Relaxed structures from a DFT study of the C vacancy at the C core of the basal 90° Shockley partial in SiC (P63mc)

They can include metastable forms and reference structures, such as a clean host or a free molecule. Learned potentials proposed many of the starting structures, and made any amorphous part.

The defect in the dipole's cell (C447Si448, charge +2), relaxed in r2SCAN:
895
Lattice="19.5304 -20.1947 -1.4829 17.7455 20.1947 1.5496 0 0 12.3107" pbc="T T T"
C 7.035 -2.96 -0.075
Si 5.334 -2.252 -0.08
C 19.104 -17.97 -0.026
Si 20.898 -17.344 -0.022
C 20.984 -15.451 -0.002
C 15.689 -15.425 -0.012
Si 17.462 -14.804 -0.004
Si 22.772 -14.823 0.007
C 17.5 -12.909 0.015
C 22.815 -12.919 0.028
Si 15.737 -12.281 0.015
Si 21.041 -12.285 0.024
Si 26.386 -12.307 0.049
C 10.428 -10.413 0.023
C 15.738 -10.4 0.031
C 21.053 -10.39 0.04
Si 13.967 -9.789 0.033
Si 19.274 -9.762 0.04
C 8.649 -7.947 0.01
Si 10.42 -7.365 0.041
C 31.814 -5.316 0.028
Si 6.936 -4.839 -0.02
Si 28.18 -4.573 0.035
C 33.739 -2.81 -0.003
C 28.169 -2.6 0.001
Si 31.969 -2.149 -0.021
C 26.399 -10.394 0.053
Si 24.619 -9.744 0.05
C 13.945 -7.907 0.05
C 19.252 -7.864 0.056
C 24.616 -7.828 0.063
C 29.973 -7.824 0.051
Si 15.703 -7.267 0.055
Si 21.025 -7.23 0.062
Si 26.4 -7.174 0.065
C 10.416 -5.503 0.067
C 15.647 -5.379 0.077
C 20.968 -5.338 0.081
C 26.384 -5.254 0.079
Si 12.148 -4.829 0.084
Si 17.396 -4.73 0.081
Si 22.739 -4.691 0.09
C 12.085 -2.94 0.123
C 17.266 -2.835 0.099
C 22.618 -2.798 0.119
Si 15.471 -2.223 0.103
Si 20.792 -2.186 0.11
Si 26.225 -2.073 0.129
C 15.188 -0.341 0.106
C 20.567 -0.303 0.128
Si 13.32 0.261 0.133
Si 18.762 0.323 0.112
Si 10.338 -2.393 0.188
Si 24.045 0.371 0.19
C 25.839 -0.218 0.297
C 9.81 -0.576 0.54
C 8.274 -0.561 1.171
C 29.622 -0.194 1.303
C 2.922 -0.317 1.437
Si 4.731 0.3 1.41
Si 31.412 0.386 1.427
Si 18.244 -17.334 1.514
C 23.654 -15.467 1.544
C 18.328 -15.442 1.532
Si 14.832 -14.78 1.53
Si 20.109 -14.812 1.54
Si 7.764 -7.351 1.544
C 7.78 -5.489 1.53
C 4.444 -2.874 1.467
C 31.001 -2.758 1.531
Si 7.876 -2.393 1.475
Si 2.713 -2.213 1.466
Si 34.671 -2.185 1.53
Si 29.209 -2.049 1.5
C 34.883 -0.291 1.494
Si 36.684 0.333 1.51
C 4.925 2.189 1.456
C 31.586 2.275 1.5
Si 6.752 2.786 1.472
Si 33.36 2.88 1.515
Si 28.164 3.02 1.525
C 6.812 4.686 1.509
C 28.177 4.87 1.54
Si 29.947 5.448 1.539
C 12.205 9.778 1.548
Si 10.429 10.442 1.542
Si 15.776 10.408 1.549
C 15.801 12.31 1.531
C 21.103 12.288 1.538
Si 17.585 12.933 1.53
Si 22.872 12.891 1.542
Si 12.243 12.977 1.528
C 17.648 14.826 1.511
C 22.915 14.773 1.521
Si 14.1 15.487 1.506
Si 19.436 15.454 1.509
C 19.561 17.352 1.482
Si 17.812 17.997 1.479
C 14.857 -12.896 1.55
C 20.152 -12.913 1.559
C 25.487 -12.94 1.582
Si 13.091 -12.278 1.551
Si 18.383 -12.285 1.558
Si 23.709 -12.29 1.572
C 13.088 -10.408 1.566
C 18.39 -10.395 1.574
C 23.725 -10.386 1.585
Si 11.314 -9.813 1.565
Si 16.617 -9.77 1.574
Si 21.942 -9.753 1.583
Si 27.291 -9.742 1.595
C 11.304 -7.945 1.575
C 16.591 -7.878 1.591
C 21.929 -7.849 1.599
C 27.297 -7.816 1.601
Si 13.059 -7.309 1.589
Si 18.356 -7.246 1.597
Si 23.708 -7.207 1.605
Si 29.08 -7.167 1.589
C 13.024 -5.43 1.612
C 18.296 -5.356 1.615
C 23.665 -5.308 1.623
C 29.094 -5.234 1.576
Si 9.539 -4.921 1.611
Si 14.76 -4.759 1.619
Si 20.056 -4.714 1.623
Si 30.926 -4.658 1.564
Si 25.446 -4.643 1.628
C 14.651 -2.863 1.646
C 19.929 -2.82 1.644
Si 18.123 -2.202 1.638
C 17.897 -0.317 1.643
Si 16.078 0.307 1.642
C 10.495 2.091 1.645
C 15.922 2.197 1.625
C 21.245 2.23 1.637
C 26.428 2.391 1.636
Si 12.291 2.775 1.629
Si 17.694 2.836 1.623
Si 22.985 2.878 1.64
C 12.23 4.671 1.593
C 17.607 4.724 1.602
C 22.918 4.763 1.607
Si 8.616 5.297 1.562
Si 14.017 5.333 1.593
Si 19.376 5.365 1.601
Si 24.661 5.431 1.594
C 8.634 7.222 1.553
C 13.989 7.238 1.574
C 19.336 7.258 1.581
C 24.641 7.304 1.577
C 29.953 7.32 1.559
Si 12.203 7.868 1.564
Si 17.556 7.88 1.574
Si 22.867 7.895 1.578
Si 28.179 7.918 1.562
C 17.55 9.771 1.556
C 22.857 9.77 1.564
Si 21.088 10.399 1.557
Si 26.396 10.378 1.568
C 9.553 -3.088 1.671
C 25.35 -2.744 1.665
Si 12.874 -2.267 1.67
Si 23.487 -2.155 1.662
C 12.547 -0.385 1.738
C 23.214 -0.277 1.713
Si 21.416 0.34 1.67
Si 10.697 0.203 1.907
Si 26.622 0.545 1.88
Si 7.475 0.213 2.803
Si 28.832 0.548 2.806
C 5.617 -0.357 2.911
C 7.009 -2.981 3.02
Si 5.328 -2.251 2.998
C 32.24 -0.262 2.98
Si 2.067 0.324 2.982
Si 34.038 0.349 3.028
C 7.677 2.11 2.993
C 2.238 2.214 2.999
C 29.007 2.395 3.042
Si 4.044 2.833 3
Si 30.766 2.942 3.046
Si 5.922 5.343 3.046
C 14.978 14.842 3.048
Si 16.78 15.467 3.046
C 16.9 17.364 3.023
C 19.103 -17.97 3.053
Si 20.897 -17.343 3.058
C 20.983 -15.45 3.077
C 15.689 -15.426 3.066
Si 17.462 -14.803 3.074
Si 22.771 -14.822 3.085
C 17.5 -12.909 3.093
C 22.814 -12.919 3.106
Si 15.737 -12.281 3.092
Si 21.04 -12.285 3.102
Si 26.386 -12.306 3.126
C 10.428 -10.416 3.1
C 15.738 -10.4 3.109
C 21.053 -10.39 3.118
C 26.399 -10.392 3.131
Si 13.966 -9.788 3.108
Si 19.274 -9.762 3.117
Si 24.618 -9.743 3.128
C 8.648 -7.95 3.087
C 13.945 -7.906 3.123
C 19.252 -7.864 3.133
C 24.616 -7.828 3.141
C 29.974 -7.822 3.129
Si 10.421 -7.367 3.114
Si 15.703 -7.267 3.131
Si 21.025 -7.23 3.14
Si 26.4 -7.173 3.143
C 10.417 -5.512 3.138
C 31.815 -5.315 3.106
Si 6.929 -4.855 3.058
Si 28.18 -4.572 3.113
C 33.739 -2.811 3.075
C 28.169 -2.6 3.078
Si 31.969 -2.149 3.057
C 34.206 2.239 3.053
Si 9.529 2.709 3.132
C 9.524 4.632 3.117
C 14.933 4.711 3.138
C 20.272 4.738 3.145
C 25.542 4.834 3.134
C 30.811 4.816 3.073
Si 11.317 5.305 3.123
Si 16.71 5.356 3.136
Si 22.028 5.382 3.141
Si 27.298 5.465 3.09
C 11.309 7.222 3.106
C 16.669 7.253 3.117
C 21.994 7.269 3.12
C 27.293 7.328 3.099
Si 9.529 7.873 3.092
Si 14.885 7.877 3.109
Si 20.218 7.885 3.116
Si 25.518 7.911 3.112
C 9.536 9.791 3.082
C 14.882 9.773 3.091
C 20.207 9.769 3.098
C 25.51 9.776 3.107
Si 13.105 10.42 3.084
Si 18.437 10.405 3.092
Si 23.736 10.386 3.101
C 13.127 12.33 3.069
C 18.459 12.301 3.072
C 23.74 12.262 3.085
Si 14.921 12.946 3.066
Si 20.233 12.919 3.073
C 20.292 14.809 3.053
Si 22.069 15.423 3.054
C 15.649 -5.38 3.151
C 20.969 -5.338 3.158
C 26.384 -5.254 3.156
Si 12.145 -4.83 3.154
Si 17.399 -4.731 3.157
Si 22.74 -4.691 3.167
C 12.085 -2.94 3.197
C 17.279 -2.837 3.178
C 22.619 -2.798 3.196
Si 10.324 -2.416 3.234
Si 15.491 -2.223 3.181
Si 20.794 -2.186 3.185
Si 26.224 -2.073 3.207
C 15.252 -0.337 3.201
C 20.569 -0.303 3.201
Si 13.441 0.285 3.225
Si 18.765 0.323 3.182
C 13.241 2.172 3.174
C 18.599 2.215 3.166
C 23.863 2.261 3.185
Si 15.021 2.824 3.162
Si 20.355 2.852 3.169
Si 25.567 2.971 3.172
Si 24.044 0.371 3.267
C 25.838 -0.218 3.375
C 9.894 -0.584 3.556
C 8.319 -0.554 4.231
C 29.621 -0.194 4.381
C 4.441 -2.873 4.547
Si 7.888 -2.39 4.539
Si 2.713 -2.211 4.546
C 2.938 -0.316 4.512
Si 4.759 0.298 4.476
Si 31.412 0.386 4.504
C 4.937 2.187 4.529
Si 6.768 2.776 4.535
C 18.008 19.892 4.535
Si 18.243 -17.333 4.592
C 23.656 -15.469 4.62
C 18.328 -15.441 4.61
Si 14.832 -14.78 4.608
Si 20.108 -14.811 4.617
C 14.857 -12.896 4.628
C 20.151 -12.913 4.637
Si 13.092 -12.279 4.628
Si 18.383 -12.285 4.635
Si 23.71 -12.29 4.649
C 13.089 -10.41 4.643
Si 11.315 -9.817 4.641
Si 7.764 -7.356 4.62
C 7.78 -5.495 4.608
Si 30.926 -4.658 4.642
C 31 -2.758 4.609
Si 34.672 -2.185 4.609
Si 29.209 -2.049 4.578
C 34.883 -0.291 4.573
Si 36.685 0.334 4.591
C 31.586 2.275 4.577
Si 33.359 2.88 4.593
Si 28.164 3.02 4.602
C 6.818 4.68 4.583
C 28.176 4.869 4.618
Si 8.619 5.3 4.635
Si 29.947 5.448 4.617
C 8.635 7.224 4.631
C 29.953 7.318 4.636
Si 12.205 7.872 4.642
Si 28.179 7.917 4.639
C 12.206 9.781 4.626
C 17.55 9.773 4.634
C 22.855 9.768 4.642
Si 10.429 10.444 4.62
Si 15.776 10.41 4.627
Si 21.087 10.397 4.635
Si 26.396 10.377 4.645
C 15.801 12.311 4.609
C 21.1 12.285 4.616
Si 17.584 12.933 4.608
Si 22.868 12.886 4.619
Si 12.243 12.978 4.606
C 17.647 14.826 4.589
C 22.909 14.765 4.6
Si 14.101 15.487 4.584
Si 19.435 15.453 4.588
C 19.56 17.351 4.562
Si 17.812 17.996 4.558
C 25.487 -12.941 4.658
C 18.39 -10.395 4.652
C 23.725 -10.387 4.663
Si 16.617 -9.771 4.651
Si 21.942 -9.753 4.661
Si 27.291 -9.741 4.672
C 11.306 -7.951 4.65
C 16.592 -7.879 4.667
C 21.929 -7.849 4.676
C 27.297 -7.815 4.678
Si 13.061 -7.312 4.662
Si 18.358 -7.247 4.674
Si 23.708 -7.207 4.683
Si 29.08 -7.166 4.667
C 13.027 -5.433 4.684
C 18.3 -5.357 4.692
C 23.665 -5.308 4.701
C 29.094 -5.233 4.654
Si 9.54 -4.93 4.671
Si 14.764 -4.762 4.692
Si 20.06 -4.715 4.7
Si 25.446 -4.643 4.706
C 9.557 -3.095 4.74
C 14.661 -2.865 4.72
C 19.937 -2.821 4.722
C 25.349 -2.744 4.743
Si 12.888 -2.271 4.729
Si 18.137 -2.204 4.715
Si 23.486 -2.155 4.74
C 17.926 -0.318 4.725
Si 16.129 0.313 4.721
Si 21.413 0.339 4.748
C 10.519 2.094 4.717
C 15.94 2.203 4.705
C 21.243 2.23 4.714
C 26.427 2.391 4.714
Si 12.317 2.791 4.702
Si 17.706 2.841 4.702
Si 22.984 2.877 4.717
C 12.238 4.68 4.671
C 17.613 4.728 4.68
C 22.917 4.762 4.685
Si 14.025 5.341 4.67
Si 19.38 5.368 4.679
Si 24.661 5.431 4.672
C 13.992 7.243 4.651
C 19.338 7.26 4.659
C 24.641 7.303 4.655
Si 17.559 7.883 4.652
Si 22.867 7.894 4.656
C 12.609 -0.377 4.804
C 23.212 -0.277 4.791
Si 10.772 0.216 4.905
Si 26.621 0.545 4.957
Si 7.498 0.212 5.883
Si 28.831 0.548 5.884
C 5.639 -0.357 5.987
C 19.104 -17.969 6.129
Si 20.899 -17.343 6.133
C 15.689 -15.425 6.144
Si 6.929 -4.852 6.129
C 7.02 -2.972 6.095
Si 5.334 -2.249 6.073
Si 31.969 -2.149 6.135
C 32.239 -0.262 6.058
Si 2.081 0.323 6.059
Si 34.036 0.349 6.105
C 7.69 2.108 6.067
C 2.243 2.214 6.075
C 34.205 2.239 6.131
C 29.006 2.395 6.12
Si 4.051 2.831 6.074
Si 30.766 2.942 6.124
Si 5.924 5.341 6.12
C 13.128 12.33 6.148
Si 14.921 12.947 6.145
C 14.979 14.842 6.127
C 20.291 14.809 6.132
Si 22.067 15.423 6.13
Si 16.78 15.467 6.125
C 16.901 17.364 6.102
C 20.983 -15.45 6.153
Si 17.462 -14.803 6.151
Si 22.772 -14.823 6.161
C 17.5 -12.909 6.171
C 22.815 -12.919 6.183
Si 15.738 -12.282 6.17
Si 21.041 -12.285 6.18
Si 26.386 -12.307 6.203
C 10.429 -10.414 6.179
C 15.739 -10.401 6.186
C 21.053 -10.39 6.196
C 26.399 -10.393 6.208
Si 13.968 -9.791 6.183
Si 19.274 -9.762 6.195
Si 24.619 -9.744 6.205
C 8.648 -7.951 6.165
C 13.948 -7.911 6.197
C 19.252 -7.864 6.211
C 24.616 -7.828 6.219
C 29.974 -7.823 6.207
Si 10.423 -7.378 6.185
Si 15.706 -7.27 6.207
Si 21.025 -7.231 6.218
Si 26.4 -7.174 6.221
C 10.421 -5.523 6.203
C 15.655 -5.382 6.225
C 20.969 -5.338 6.237
C 26.384 -5.254 6.234
C 31.815 -5.315 6.184
Si 12.152 -4.842 6.219
Si 17.405 -4.733 6.233
Si 22.74 -4.691 6.246
Si 28.18 -4.572 6.191
C 33.739 -2.811 6.153
C 28.169 -2.6 6.156
C 18.6 2.215 6.249
Si 9.53 2.719 6.189
Si 15.04 2.832 6.241
Si 20.356 2.852 6.249
C 9.529 4.633 6.191
C 14.939 4.716 6.215
C 20.272 4.738 6.224
C 25.542 4.833 6.212
C 30.811 4.816 6.151
Si 11.322 5.311 6.198
Si 16.715 5.36 6.214
Si 22.029 5.382 6.22
Si 27.298 5.465 6.168
C 11.31 7.225 6.183
C 16.671 7.255 6.194
C 21.994 7.269 6.199
C 27.293 7.328 6.177
Si 9.529 7.875 6.17
Si 14.887 7.879 6.187
Si 20.218 7.885 6.195
Si 25.518 7.91 6.19
C 9.537 9.792 6.16
C 14.882 9.775 6.169
C 20.207 9.769 6.177
C 25.51 9.774 6.185
Si 13.105 10.421 6.163
Si 18.437 10.405 6.17
Si 23.735 10.384 6.179
C 18.458 12.301 6.151
C 23.739 12.26 6.163
Si 20.233 12.919 6.151
C 12.093 -2.946 6.259
C 17.289 -2.839 6.253
C 22.619 -2.798 6.275
Si 10.336 -2.438 6.284
Si 15.509 -2.227 6.252
Si 20.795 -2.187 6.266
Si 26.224 -2.073 6.285
C 15.293 -0.338 6.271
C 20.571 -0.303 6.285
Si 13.517 0.298 6.271
Si 18.77 0.324 6.27
Si 24.043 0.371 6.345
C 13.261 2.179 6.252
C 23.862 2.261 6.263
Si 25.567 2.97 6.25
C 25.837 -0.218 6.452
C 9.877 -0.639 6.716
C 8.35 -0.549 7.33
C 29.621 -0.194 7.458
C 4.454 -2.868 7.629
Si 7.88 -2.379 7.62
Si 2.721 -2.21 7.625
C 2.954 -0.316 7.592
C 34.884 -0.291 7.649
Si 4.785 0.297 7.56
Si 31.411 0.386 7.582
C 4.944 2.186 7.605
Si 6.771 2.778 7.611
C 19.563 17.352 7.642
Si 17.815 17.997 7.637
C 18.016 19.892 7.613
Si 18.244 -17.333 7.669
C 23.657 -15.469 7.696
C 18.328 -15.442 7.688
Si 14.832 -14.78 7.686
Si 20.108 -14.811 7.694
C 14.857 -12.895 7.706
C 20.152 -12.913 7.714
C 25.488 -12.942 7.735
Si 13.091 -12.277 7.706
Si 18.383 -12.285 7.713
Si 23.71 -12.291 7.727
C 13.088 -10.407 7.721
C 18.39 -10.395 7.73
C 23.726 -10.387 7.74
Si 11.314 -9.814 7.721
Si 16.617 -9.771 7.729
Si 21.943 -9.753 7.739
Si 27.291 -9.742 7.75
C 11.305 -7.942 7.732
C 16.591 -7.879 7.746
Si 7.758 -7.361 7.697
Si 13.068 -7.325 7.735
Si 29.08 -7.167 7.744
C 7.768 -5.497 7.687
C 13.041 -5.448 7.747
C 29.093 -5.234 7.732
Si 9.524 -4.978 7.717
Si 30.925 -4.658 7.72
C 31 -2.758 7.687
Si 34.671 -2.184 7.686
Si 29.209 -2.049 7.655
Si 10.99 0.32 7.679
Si 36.685 0.334 7.665
C 31.585 2.275 7.655
Si 33.359 2.881 7.671
Si 28.164 3.02 7.68
C 6.819 4.68 7.657
C 12.241 4.688 7.747
C 28.176 4.87 7.696
Si 8.62 5.3 7.711
Si 14.03 5.345 7.749
Si 29.947 5.448 7.695
C 8.635 7.224 7.707
C 13.992 7.244 7.728
C 19.337 7.259 7.737
C 24.641 7.303 7.733
C 29.953 7.319 7.714
Si 12.204 7.871 7.721
Si 17.558 7.882 7.732
Si 22.867 7.894 7.735
Si 28.179 7.917 7.718
C 12.206 9.78 7.704
C 17.55 9.772 7.713
C 22.855 9.768 7.72
Si 10.429 10.444 7.698
Si 15.776 10.41 7.706
Si 21.087 10.397 7.713
Si 26.396 10.375 7.722
C 15.801 12.311 7.687
C 21.1 12.286 7.694
Si 17.585 12.933 7.686
Si 22.868 12.887 7.695
Si 12.243 12.978 7.684
C 17.648 14.826 7.668
C 22.91 14.768 7.677
Si 14.101 15.487 7.662
Si 19.437 15.454 7.666
C 21.929 -7.85 7.755
C 27.297 -7.816 7.756
Si 18.357 -7.247 7.753
Si 23.708 -7.207 7.76
C 18.298 -5.357 7.772
C 23.665 -5.309 7.779
Si 14.777 -4.767 7.764
Si 20.058 -4.715 7.78
Si 25.446 -4.643 7.784
C 9.54 -3.129 7.773
C 14.673 -2.869 7.787
C 19.934 -2.821 7.802
C 25.35 -2.744 7.821
Si 12.911 -2.289 7.776
Si 18.131 -2.204 7.799
Si 23.486 -2.155 7.819
C 12.67 -0.389 7.825
C 17.916 -0.318 7.813
Si 16.112 0.31 7.821
Si 21.416 0.339 7.829
C 10.542 2.105 7.784
C 15.933 2.201 7.791
C 21.244 2.23 7.794
C 26.427 2.391 7.791
Si 12.35 2.814 7.787
Si 17.703 2.839 7.785
Si 22.985 2.877 7.796
C 17.611 4.726 7.76
C 22.918 4.763 7.763
Si 19.379 5.367 7.759
Si 24.661 5.431 7.75
C 23.214 -0.277 7.87
Si 26.621 0.545 8.035
Si 7.567 0.227 9.007
Si 28.832 0.548 8.961
C 5.674 -0.353 9.08
C 32.239 -0.262 9.135
Si 2.075 0.325 9.129
C 7.689 2.122 9.138
C 2.243 2.215 9.15
Si 4.051 2.832 9.148
C 19.104 -17.97 9.206
Si 20.899 -17.343 9.209
C 20.984 -15.45 9.23
C 15.689 -15.425 9.221
Si 17.462 -14.803 9.229
Si 22.773 -14.823 9.238
C 17.5 -12.909 9.248
Si 15.737 -12.281 9.248
C 8.651 -7.942 9.243
Si 6.943 -4.832 9.22
C 7.048 -2.938 9.189
C 33.739 -2.811 9.23
C 28.169 -2.6 9.234
Si 5.346 -2.241 9.159
Si 31.969 -2.149 9.212
Si 34.037 0.349 9.182
C 34.206 2.239 9.208
C 29.006 2.395 9.197
Si 30.766 2.942 9.201
C 30.811 4.816 9.229
Si 5.925 5.34 9.196
Si 27.299 5.465 9.246
Si 9.529 7.872 9.247
C 9.537 9.79 9.237
C 14.881 9.772 9.249
Si 13.105 10.419 9.241
Si 18.438 10.405 9.249
C 13.128 12.329 9.225
C 18.46 12.301 9.229
C 23.737 12.26 9.24
Si 14.921 12.946 9.223
Si 20.235 12.921 9.229
C 14.979 14.842 9.204
C 20.296 14.812 9.21
Si 22.073 15.428 9.21
Si 16.78 15.467 9.202
C 16.9 17.364 9.179
C 22.815 -12.92 9.26
Si 21.041 -12.285 9.257
Si 26.386 -12.309 9.28
C 10.428 -10.413 9.257
C 15.738 -10.4 9.264
C 21.053 -10.39 9.273
C 26.399 -10.394 9.285
Si 13.967 -9.789 9.264
Si 19.274 -9.762 9.273
Si 24.619 -9.744 9.283
C 13.945 -7.907 9.28
C 19.252 -7.864 9.289
C 24.616 -7.829 9.296
C 29.974 -7.824 9.284
Si 10.423 -7.366 9.272
Si 15.704 -7.268 9.288
Si 21.025 -7.231 9.296
Si 26.4 -7.174 9.298
C 10.422 -5.474 9.29
C 15.649 -5.38 9.308
C 20.968 -5.338 9.315
C 26.384 -5.254 9.312
C 31.814 -5.316 9.261
Si 12.206 -4.892 9.295
Si 17.4 -4.732 9.314
Si 22.739 -4.691 9.324
Si 28.18 -4.573 9.269
C 12.155 -2.987 9.314
Si 10.398 -2.902 9.313
C 17.274 -2.837 9.335
Si 15.484 -2.225 9.342
Si 20.793 -2.186 9.345
C 13.229 2.161 9.338
C 18.6 2.214 9.328
C 23.863 2.262 9.341
Si 9.518 2.711 9.286
Si 15.018 2.817 9.328
Si 20.355 2.852 9.328
Si 25.568 2.971 9.328
C 9.527 4.628 9.259
C 14.927 4.705 9.295
C 20.271 4.738 9.302
C 25.543 4.834 9.29
Si 11.316 5.305 9.281
Si 16.707 5.354 9.295
Si 22.028 5.382 9.298
C 11.309 7.221 9.261
C 16.667 7.25 9.273
C 21.993 7.269 9.277
C 27.293 7.328 9.255
Si 14.883 7.874 9.268
Si 20.218 7.885 9.274
Si 25.518 7.911 9.269
C 20.207 9.77 9.256
C 25.51 9.777 9.264
Si 23.734 10.384 9.257
C 22.618 -2.798 9.353
Si 26.225 -2.073 9.363
C 15.23 -0.34 9.364
C 20.569 -0.303 9.364
Si 13.401 0.275 9.403
Si 18.766 0.323 9.352
Si 24.045 0.371 9.423
C 25.838 -0.218 9.53
C 8.357 -0.441 10.549
C 29.622 -0.194 10.536
Si 4.755 0.3 10.627
Si 18.244 -17.333 10.746
C 4.448 -2.868 10.7
Si 7.929 -2.309 10.709
Si 2.716 -2.211 10.698
Si 29.209 -2.049 10.733
C 2.936 -0.315 10.659
C 34.883 -0.291 10.726
Si 36.685 0.334 10.741
Si 31.412 0.386 10.66
C 4.937 2.187 10.681
C 31.586 2.275 10.733
Si 6.765 2.781 10.694
Si 33.359 2.881 10.748
C 6.818 4.681 10.735
C 17.648 14.826 10.745
Si 14.1 15.487 10.739
Si 19.436 15.454 10.743
C 19.562 17.352 10.716
Si 17.814 17.997 10.712
C 18.013 19.893 10.686
C 23.656 -15.468 10.775
C 18.329 -15.442 10.765
Si 14.832 -14.779 10.763
Si 20.109 -14.812 10.772
C 14.856 -12.895 10.783
C 20.152 -12.913 10.792
C 25.488 -12.941 10.813
Si 13.091 -12.277 10.784
Si 18.383 -12.285 10.791
Si 23.71 -12.29 10.804
C 13.088 -10.406 10.8
C 18.39 -10.395 10.808
C 23.725 -10.387 10.818
Si 11.313 -9.812 10.798
Si 16.616 -9.77 10.807
Si 21.943 -9.753 10.816
Si 27.291 -9.743 10.828
C 11.303 -7.94 10.809
C 16.59 -7.878 10.824
C 21.929 -7.85 10.832
C 27.297 -7.817 10.834
Si 7.768 -7.351 10.779
Si 13.064 -7.32 10.826
Si 18.356 -7.246 10.831
Si 23.708 -7.207 10.838
Si 29.08 -7.167 10.822
C 7.788 -5.48 10.766
C 29.094 -5.234 10.809
Si 30.925 -4.658 10.797
C 31 -2.758 10.764
Si 34.671 -2.184 10.763
Si 28.164 3.02 10.758
C 12.212 4.646 10.825
C 17.608 4.723 10.837
C 22.918 4.762 10.841
C 28.177 4.87 10.774
Si 8.62 5.294 10.79
Si 14.007 5.321 10.828
Si 19.376 5.365 10.836
Si 24.661 5.431 10.828
Si 29.947 5.449 10.773
C 8.636 7.22 10.784
C 13.984 7.23 10.807
C 19.336 7.258 10.815
C 24.641 7.304 10.811
C 29.953 7.32 10.792
Si 12.201 7.867 10.799
Si 17.556 7.88 10.81
Si 22.867 7.895 10.813
Si 28.179 7.918 10.796
C 12.205 9.778 10.782
C 17.55 9.771 10.79
C 22.856 9.77 10.799
Si 10.429 10.442 10.776
Si 15.776 10.409 10.784
Si 21.089 10.4 10.791
Si 26.398 10.379 10.801
C 15.801 12.31 10.765
C 21.104 12.29 10.772
Si 17.585 12.933 10.764
Si 22.874 12.893 10.775
Si 12.243 12.977 10.762
C 22.922 14.779 10.757
C 13.03 -5.44 10.853
C 18.295 -5.356 10.85
C 23.665 -5.309 10.857
Si 9.538 -4.934 10.863
Si 14.765 -4.762 10.853
Si 20.056 -4.714 10.857
Si 25.446 -4.643 10.861
C 9.595 -3.039 10.89
C 14.639 -2.867 10.872
C 19.929 -2.82 10.879
C 25.35 -2.744 10.898
Si 12.853 -2.277 10.894
Si 18.124 -2.202 10.876
Si 23.486 -2.155 10.897
C 12.419 -0.431 10.892
C 17.902 -0.317 10.887
C 23.214 -0.277 10.948
Si 16.087 0.305 10.893
Si 21.416 0.339 10.906
C 10.416 2.049 10.852
C 15.927 2.196 10.867
C 21.245 2.23 10.871
C 26.428 2.391 10.869
Si 12.259 2.736 10.862
Si 17.697 2.836 10.862
Si 22.985 2.878 10.874
Si 10.209 0.163 11.134
Si 26.622 0.545 11.112
Si 28.832 0.548 12.039
Si 7.389 0.234 12.091
C 5.577 -0.354 12.16
C 32.239 -0.262 12.213
Si 2.071 0.323 12.208
C 7.646 2.118 12.244
C 2.241 2.214 12.228
Si 4.048 2.832 12.229
Si 34.037 0.349 12.26
C 34.206 2.239 12.285
C 29.007 2.395 12.275
Si 30.766 2.942 12.279
C 9.517 4.626 12.348
C 30.811 4.817 12.306
Si 5.924 5.341 12.277
Si 27.299 5.465 12.323
C 11.307 7.216 12.338
C 16.665 7.248 12.35
C 27.293 7.329 12.333
Si 9.529 7.87 12.325
Si 14.881 7.871 12.342
Si 25.518 7.912 12.345
C 9.536 9.789 12.315
C 14.88 9.77 12.324
C 20.207 9.77 12.332
C 25.511 9.778 12.34
Si 13.104 10.419 12.318
Si 18.438 10.405 12.325
Si 23.737 10.388 12.334
C 13.128 12.329 12.303
C 18.46 12.301 12.306
C 23.744 12.268 12.318
Si 14.92 12.946 12.3
Si 20.235 12.921 12.307
C 14.978 14.842 12.281
C 20.295 14.812 12.286
Si 22.071 15.428 12.287
Si 16.78 15.467 12.279
C 16.9 17.364 12.256
C 13.206 2.151 12.401
C 18.599 2.214 12.402
C 23.864 2.262 12.419
Si 9.498 2.705 12.381
Si 14.999 2.808 12.395
Si 20.354 2.852 12.404
Si 25.568 2.971 12.406
C 14.921 4.699 12.371
C 20.271 4.738 12.379
C 25.543 4.834 12.368
Si 11.312 5.296 12.358
Si 16.702 5.35 12.37
Si 22.028 5.382 12.375
C 21.993 7.269 12.354
Si 20.218 7.885 12.35
C 18.01 19.892 13.764
